zinc nickel oxide (Zn3NiO4) (Cmmm)
functional: r2SCANh
remark: not the ground state
calculated bandgap energy: 2.43 eV